Simulation summary

crystal; symmetry; case; functional; remark; result
Si–Ge bond oxidation in SiH(GeH3)(SiH3)-GeH3 (SiGe model cluster) by aqueous HO2⁻; -; 3 more waters included explicitly, 1 mol dm⁻³ etchant, oxidation proceeds stepwise; ωB97M-V/SMD//B3LYP-D4; "this method missed its lab check; ωB97M-V's barriers for Ge and SiGe are far above those from measured etch rates"; "effective activation Gibbs energy at 25 °C (maximum rise above the lowest preceding minimum, reactants included) 52.7 kJ/mol; decadic logarithm of the Eyring–Polanyi rate per bond in s⁻¹ at 25 °C with etchant at 1 mol dm⁻³ 3.6; base-10 logarithm of the second-order rate constant per bond in L/(mol·s) from the Eyring equation at 25 °C and infinite dilution 3.6"
amorphous RuO2 film on Ru(0001) bearing 3.8 OH/nm² (model of the native oxide on Ru); -; reaction H2 → H* + H*, supercell area 1.57 nm², p_gas = 10 Pa; transition-state theory on optB88-vdW//r²SCAN+rVV10; "r2SCAN+rVV10 missed its lab check on barriers; its electronic state is in doubt; one patch of a glass that a learned potential made; the product can fall back, so it assumes a further step that takes 1 s; with estimated vibrations"; "lg(r_net / s⁻¹) per site, competing pathways excluded, T = 150 °C -6.1; lg(r_net / s⁻¹) per site, competing pathways excluded, T = 250 °C -7.2; lg(r_net / s⁻¹) per site, competing pathways excluded, T = 350 °C -8.0; lg(r_net / s⁻¹) per site, competing pathways excluded, T = 450 °C -8.6"
amorphous indium gallium zinc oxide with an atomic ratio of In:Ga:Zn = 2:1:1; -; "In atom (bonded to 6 O; to 5 O without the defect; 3.79 Å from the defect) at an O vacancy (charge +2; the missing O was bonded to 2 In and 1 Ga; nearest metals In at 2.3 Å, Ga at 2.4 Å, In at 2.4 Å, In at 2.7 Å and Ga at 3.5 Å)"; r²SCAN; "such values missed their lab check, which had only other elements; a learned potential made the glass; includes a lasting rearrangement of the glass"; "C_Q(¹¹⁵In) 183 MHz; asymmetry η_Q of the quadrupole coupling tensor 0.87"
tetragonal TiBaO3; -; Ge replacing Ba; r²SCAN with HSE06 band edges; "the perfect host is probably unstable at 0 K; a charge may not be stable"; "no-phonon line energy for hole trapping by the defect in charge state 0 1.74 eV; reorganisation energy λ for hole capture by a centre of charge 0 1.24 eV; ⟨ħω⟩ (h⁺ capture, initial q = 0) 37 meV; Huang–Rhys factor (lower bound) for hole capture in the 0 charge state 33.4; classical barrier for nonradiative hole capture in charge state 0 0.05 eV"
Σ7 (41-50) twin boundary in WC-type WC; -; -; PBEsol + SOC + Landauer transport; the same calculation in r2SCAN missed its lab check on pure metals' clean boundaries; "area-specific resistance 7.55 fΩ m²; electron reflection coefficient R (mean) 67.3 %; Landauer conductance per unit area 0.08912 ×10¹⁵ S/m²"
gaseous RuH(CO); -; name: carbonylhydridoruthenium; ωB97M-V//ωB97X-D3(BJ); "not checked against measurements; a ground state's spin is unsure"; "EA_ad 1.01 eV; VDE (anion) 1.93 eV"
Tl-substituted SiGe (F-43m, Si-site dopant fraction 6.25%, dopant concentration 1.5×10²¹ cm⁻³); -; ordered alloy, neutral dopants in a periodic supercell, undoped r2SCAN lattice parameters, without SOC; LAK on r²SCAN geometries; not checked against measurements; Fermi energy measured down from the top of the valence band in the dopant-free host with as many holes and a uniform neutralizing background 0.440 eV
formation of the PH3⁺/NbF5⁻ ion pair in electron collisions with free NbF5(PH3) molecules; -; -; PBE0-D3(BJ)//ωB97X-D3(BJ); not checked against measurements; thermodynamic energy threshold E_thr at 0 K 8.41 eV
WSi2; I4/mmm; free-standing 1.82 nm thick (110) film, 8 atomic layers, 300 K, current along [1-1-1]; RPBE on rescaled r²SCAN geometries; not checked against measurements; "Sharvin conductance per unit width 8.79 G₀/nm; area-specific ballistic conductance G_bal/A 0.371 ×10¹⁵ S/m²; ballistic conductance per area normalized to the bulk value 2.33; conductivity ratio σ/σ_bulk assuming equal, constant relaxation times 1.05"
amorphous In-Ga-Zn oxide (In:Ga:Zn = 10:1:1); -; "O atom (of a hydroxyl; neighbours In at 2.12 Å (which has 6 O), In at 2.27 Å (5 O), In at 2.31 Å (6 O); H at 1.002 Å; 1.0 Å from the defect) at interstitial H (charge +1; as a hydroxyl; nearest metals In at 2.7 Å, In at 2.7 Å, In at 2.8 Å, In at 2.8 Å and In at 2.9 Å)"; r²SCAN ΔSCF; "a learned potential made the glass; without the cell's charged background, about 0.2 eV higher per unit of positive charge"; O 1s core-level binding energy shift relative to the O average in the defect-free film 1.66 eV
a CuInP2S6-type monolayer of CuInP2S6; -; at +2% biaxial strain, relaxed from a polar start, dipole pointing up; r²SCAN; the same calculation in r2SCAN+rVV10 missed its lab check; height of the mobile cation above the layer's middle 1.380 Å
single gas-phase pair of neutral Fe and Sb atoms; -; lowest electronic state found, relative to the separated-atom limit; scalar-relativistic r²SCAN; not checked against measurements; interaction potential at an internuclear distance of 2.2 Å -1.675 eV
adsorbate-free Pt(111); -; one impact of a neutral 6.8 eV Xe atom, 45° off normal, 0 K slab, initial line of flight 1.61 and 1.20 Å from two Pt atoms of the top layer, depth z positive into the slab from the outermost host atom; r²SCAN molecular dynamics; one trajectory, not a mean; "slab kinetic energy at 108.4 fs 0.31 eV; slab kinetic energy at 133.7 fs 0.86 eV; slab kinetic energy at 187.5 fs 0.98 eV; slab kinetic energy at 239.9 fs 0.82 eV; slab kinetic energy at 316.7 fs 1.01 eV; slab kinetic energy at 368.3 fs 1.39 eV"
Co(CH2CHCH)_ads → Co_ads + CH2CHCH_ads step on the Al/Co-terminated CoAl(110) surface; -; -; rev-vdW-DF2; "this method puts whole depositions too far uphill; the program warned about an electronic state"; energy of reaction with all species adsorbed separately -0.11 eV
gas-phase reaction MoO2(iPr-amd)2 → MoO(iPr-amd)2 + O; -; iPr-amd: N,N'-diisopropylacetamidinato; a collision-limit estimate on PBE0-D3(BJ); "not checked against measurements; the functionals disagree widely"; "maximum possible log10 k∞ at 200 °C, k∞ in s⁻¹ -38.4; maximum possible log10 k∞ at 300 °C, k∞ in s⁻¹ -28.6; maximum possible log10 k∞ at 400 °C, k∞ in s⁻¹ -21.7"
β-Si3N4; P63/m; interstitial Rh, in its lowest form at each charge; HSE; not checked against measurements; "acceptor ionization energy (0/-1) 3.87 eV; pressure derivative of the (0/-1) level position above the valence-band maximum -3 meV/GPa; rate of change with pressure of E_C − E_T for the (0/-1) level 17 meV/GPa"